Computed values

When an isolated Ir adatom on strained Al(111) (in-plane εxx = εyy = −3%) is calculated with RPBE (remark: not checked against measurements), the minimum activation energy for surface diffusion by hopping is 0.233 eV and the energy barrier for the exchange mechanism with a surface atom is 0.505 eV.